| compound | case | functional | remark | result |
|---|---|---|---|---|
| amorphous In-Ga-Zn oxide (In:Ga:Zn = 3:2:1) | O atom (bonded to 2 In and 1 Ga at 1.85 to 2.12 Å), defect-free, quenched sample 1 | r2SCAN | such values missed their lab check; a learned potential made the glass | quadrupole coupling C_Q of ¹⁷O 5.25 MHz; field-gradient asymmetry η 0.23 |
| Al-substituted wurtzite Zn0.67Mg0.33O (cation-site fraction 4.17%) with compensating cation vacancies (cation-site fraction 2.08%) | stress-free, Zn29Mg16Al2O48 SQS supercell, one configuration, monodomain | r²SCAN+rVV10 | not checked against measurements | piezoelectric constant e33 1.49 C/m²; piezoelectric constant e31 -0.66 C/m²; piezoelectric constant e15 -0.47 C/m²; piezoelectric constant e31,f of a clamped film -1.50 C/m² |